DFT results

formula	symmetry	functional	result
Ti₃RuIr₂	P4/mmm	DFT (r2SCAN)	unscreened Drude plasma frequency ħω_p 4.82 eV; lowest principal unscreened plasma frequency 4.21 eV; lowest plasmon frequency 11.72 eV; percentage of solar radiation absorbed by an opaque slab 43 %; daylight transmission at 10 nm thickness 14 %; width of the photon-energy range with hyperbolic dispersion 0.00 eV
Fr2TlF3	Cmcm	DFT (r2SCAN)	c-axis hole effective mass 0.56 m_e; hole mass along the b-axis 0.66 m_e; hole effective mass along the a axis 4.4 m_e